Computed values

Task: estimate the HSE06 result for N on O's site next to a vacancy of In in InGaZnO4 (space group P2/m) (Ga and Zn ordered in rows, charge 0, spin 1, on the In site with 6 O at a mean 2.19 Å and the O site with 1 Ga and 3 In at a mean 2.15 Å, about C1 symmetry, nucleus: O with 2 Ga at 1.87 to 2.19 Å and 2 Zn at 1.95 to 1.97 Å, 3.06 Å from the atom with the most spin) (remark: the sign means little, as η is near 1).
Answer: ¹⁷O NQCC 2.60 MHz and EFG asymmetry parameter η 0.94

Q: What does r2SCAN on HSE06 geometries give for a defect pair of Zr substituting for Si and an O vacancy defect in α-quartz SiO2 (charge +1, spin 1/2, about C1 symmetry, nucleus: O with 2 Si at 1.58 to 1.64 Å, 1.58 Å from the atom with the most spin) (remark: this charge is never the stable one)?
A: The ¹⁷O NQCC is -5.03 MHz and the net unpaired spin inside the atomic Voronoi polyhedron is 0.074 electrons.

Task: estimate the r2SCAN on HSE06 geometries result for Ru substituting for Hf in m-HfO2 (charge +1, spin 3/2, about C1 symmetry, nucleus: O with 1 Ru at 1.87 Å and 2 Hf at 2.13 to 2.20 Å, 1.87 Å from the atom with the most spin).
Answer: ¹⁷O NQCC -4.51 MHz and net unpaired spin inside the atomic Voronoi polyhedron 0.218 electrons

Q: What does r2SCAN on HSE06 geometries give for a C interstitial in monoclinic ZrO2 (space group P21/c, #14) (charge +3, spin 1/2, about C1 symmetry, nucleus: O with 1 C at 1.39 Å and 3 Zr at 2.26 to 2.32 Å, 1.39 Å from the atom with the most spin) (remark: this charge is never the stable one)?
A: The ¹⁷O NQCC is -7.57 MHz and the net unpaired spin inside the atomic Voronoi polyhedron is 0.071 electrons.

Task: estimate the r2SCAN on HSE06 geometries result for Zn substituting for Si in Si2N2O (space group Cmc21, #36) (charge +1, spin 3/2, about C1 symmetry, nucleus: O with 1 Si at 1.58 Å and 1 Zn at 1.81 Å, 2.97 Å from the atom with the most spin) (remark: not fully relaxed).
Answer: ¹⁷O NQCC -4.08 MHz and net unpaired spin inside the atomic Voronoi polyhedron 0.081 electrons

Task: estimate the r2SCAN on HSE06 geometries result for N on O's site in θ-Al2O3 (space group C2/m) (charge 0, spin 1/2, on the O site with 3 Al at a mean 1.79 Å, about Cs symmetry, nucleus: O with 3 Al at 1.75 to 1.87 Å, 2.85 Å from the atom with the most spin, mean of 2 alike).
Answer: ¹⁷O NQCC 2.78 MHz and net unpaired spin inside the atomic Voronoi polyhedron 0.012 electrons

Task: estimate the r2SCAN on HSE06 geometries result for a N interstitial in monoclinic Ga2O3 (charge 0, spin 1/2, about C1 symmetry, nucleus: O with 1 N at 1.32 Å and 1 Ga at 1.90 Å, 1.32 Å from the atom with the most spin) (remark: the sign means little, as η is near 1).
Answer: ¹⁷O NQCC 10.8 MHz

Task: estimate the r2SCAN on HSE06 geometries result for a defect pair of F substituting for O and N substituting for O in bixbyite In2O3 (charge +1, spin 1/2, about C1 symmetry, nucleus: O with 4 In at 2.11 to 2.26 Å, 2.91 Å from the atom with the most spin).
Answer: ¹⁷O NQCC -2.25 MHz and net unpaired spin inside the atomic Voronoi polyhedron 0.041 electrons

Q: What does r2SCAN on HSE06 geometries give for Fe substituting for Ti in anatase TiO2 (space group I41/amd, #141) (charge +1, spin 3/2, about D2d symmetry, nucleus: O with 1 Fe at 1.86 Å and 2 Ti at 2.01 to 2.02 Å, 1.86 Å from the atom with the most spin, mean of 4 alike) (remark: a lower, rearranged state exists)?
A: The ¹⁷O NQCC is -5.62 MHz and the net unpaired spin inside the atomic Voronoi polyhedron is 0.064 electrons.

Q: What does r2SCAN on HSE06 geometries give for a hafnium–oxygen divacancy in ordered Hf0.5Zr0.5O2 (space group Pc, #7) (polar orthorhombic phase, Hf and Zr in alternate (001) planes, charge -3, spin 1/2, on the O site with 2 Hf and 1 Zr at a mean 2.11 Å, about C1 symmetry, nucleus: O with 2 Hf at 2.10 to 2.32 Å and 2 Zr at 2.14 to 2.25 Å, 2.25 Å from the atom with the most spin)?
A: The ¹⁷O NQCC is -1.25 MHz and the net unpaired spin inside the atomic Voronoi polyhedron is 0.076 electrons.

Q: What does r2SCAN on HSE06 geometries give for N substituting for O in hafnon (HfSiO4) (charge 0, spin 1/2, about Cs symmetry, nucleus: O with 1 Si at 1.63 Å and 2 Hf at 2.11 to 2.28 Å, 2.82 Å from the atom with the most spin, mean of 2 alike) (remark: the sign means little, as η is near 1)?
A: The ¹⁷O NQCC is 2.52 MHz.

Task: estimate the r2SCAN on HSE06 geometries result for a defect pair of O substituting for N and an Al vacancy defect in wurtzite AlN (space group P63mc, #186) (charge 0, spin 1, about Cs symmetry, nucleus: O with 3 Al at 1.82 Å, part of the defect, 3.55 Å from the atom with the most spin).
Answer: ¹⁷O NQCC 3.26 MHz and net unpaired spin inside the atomic Voronoi polyhedron -0.001 electrons